First-principles data

PBEsol+D3 run on BiSbSeTe₂, atomically thin sheet, two monolayers in the same orientation, tellurium above antimony (remark: doubtful) finished: ionisation energy = 5.03 eV
LDA run on indium monotelluride, atomically thin sheet, bilayer, parallel stacking, Te above a hollow site (remark: doubtful) finished: ionisation energy = 5.01 eV
r2SCAN+rVV10 run on tungsten disulfide, atomically thin sheet, two monolayers stacked with a 180° twist, sulfur above sulfur finished: ionisation energy = 5.70 eV
PBE+D3(BJ) run on SbGaSe₂S, atomically thin sheet (remark: doubtful) finished: ionisation energy = 5.49 eV
LDA run on cadmium chloride, atomically thin sheet, 2L, θ = 180°, Cl atop Cd finished: ionisation energy = 7.99 eV
GGA-PBE run on MoSSe, sheet, two layers, parallel, Se over Mo (remark: doubtful) finished: ionisation energy = 5.86 eV
r2SCAN+D3(BJ) run on SnSSe, atomically thin sheet, 2L, θ = 180°, S atop Se (remark: doubtful) finished: ionisation energy = 6.04 eV
HSE03 run on MoS2, sheet, two layers, turned 180°, S over Mo finished: ionisation energy = 5.75 eV
HSE run on Bi2Te2Se, sheet, two layers, turned 180°, Te over Te finished: ionisation energy = 5.50 eV
PBE+SOC run on molybdenum diselenide, atomically thin sheet, parallel bilayer, Se-on-Se stacking finished: ionisation energy = 5.23 eV
revTPSS run on germanium carbide, atomically thin sheet, 2L, θ = 180°, C atop Ge finished: ionisation energy = 4.90 eV
LDA run on InGaSSe, sheet, two layers, turned 180°, S over Ga (remark: doubtful) finished: ionisation energy = 5.52 eV
PBE+D3(BJ) run on Sb2Se2Te, sheet, two layers, parallel, Se over Se finished: ionisation energy = 5.23 eV
LDA run on MoTe2, sheet, two layers, turned 180°, Te over Mo finished: ionisation energy = 4.96 eV
r2SCAN+rVV10 run on Bi₂Te₂S, atomically thin sheet, two monolayers in the same orientation, tellurium above sulfur finished: ionisation energy = 5.44 eV
LDA run on tin disulfide, atomically thin sheet, two monolayers in the same orientation, sulfur above tin finished: ionisation energy = 6.90 eV
PBE+D3(BJ) run on GeScSbSe₄, atomically thin sheet, parallel bilayer, Se-on-Se stacking (remark: doubtful) finished: ionisation energy = 4.87 eV
rev-vdW-DF2 run on Ge₂Sb₂S₅, atomically thin sheet, two monolayers stacked with a 180° twist, sulfur above sulfur finished: ionisation energy = 5.70 eV
HSE run on In₂SeS, atomically thin sheet, 2L, θ = 180°, Se atop S (remark: doubtful) finished: ionisation energy = 6.65 eV
PBE+D3(BJ) run on CdBr2, sheet finished: ionisation energy = 7.20 eV
HSE run on InS, sheet, two layers, turned 180°, S over S finished: ionisation energy = 6.70 eV
r2SCAN+rVV10 run on InGaSeTe, sheet, two layers, turned 180°, Se over a hollow (remark: doubtful) finished: ionisation energy = 4.95 eV
HSE run on WSSe, atomically thin sheet, two monolayers in the same orientation, sulfur above selenium (remark: doubtful) finished: ionisation energy = 4.82 eV
optB88-vdW run on InGaO₂, atomically thin sheet, bilayer, one layer rotated by 180°, O at the hollow site (remark: doubtful) finished: ionisation energy = 7.66 eV
r2SCAN+D3(BJ) run on GeSSe, atomically thin sheet, 2L, θ = 180°, S atop Se (remark: doubtful: the smearing may have much effect on the result) finished: ionisation energy = 5.72 eV
rev-vdW-DF2 run on WSeTe, sheet, two layers, parallel, Te over Se (remark: doubtful) finished: ionisation energy = 5.51 eV
rev-vdW-DF2 run on tungsten ditelluride, atomically thin sheet, parallel bilayer, Te-on-Te stacking finished: ionisation energy = 4.93 eV
TPSS run on bismuth(III) selenide, atomically thin sheet finished: ionisation energy = 6.01 eV
r²SCAN run on GaSe, sheet, two layers, turned 180°, Se over Ga finished: ionisation energy = 5.76 eV
vdW-DF-C09 run on CrPCl, atomically thin sheet, two monolayers stacked with a 180° twist, phosphorus above phosphorus (remark: doubtful) finished: ionisation energy = 6.32 eV
PBE+D4 run on BiSbSe₃, atomically thin sheet, two monolayers in the same orientation, selenium above antimony (remark: doubtful) finished: ionisation energy = 5.36 eV
LDA run on PbBi₂Te₄, atomically thin sheet, bilayer, one layer rotated by 180°, Te over deeper-lying Te (remark: doubtful) finished: ionisation energy = 5.27 eV